PBEsol on rescaled r2SCAN geometries gives S trapped at a vacancy of Al in IrAl in Pm-3m (remark: not checked against measurements; the real crystal is probably full of vacancies, unlike this ideal one; the small cell strains the interstitial, raising its energy) a common logarithm of the vacancy content per matrix atom that puts half of the S in S–vacancy complexes at 100 °C of -49.5, a common logarithm of the vacancy content per matrix atom that puts half of the S in S–vacancy complexes at 400 °C of -28.0 and a common logarithm of the vacancy content per matrix atom that puts half of the S in S–vacancy complexes at 800 °C of -18.0.